First-principles data

Al2 N1 P1 (space group R3m), at a pressure of 5 GPa by vdW-DF2 => V/N 15.2 Å3/atom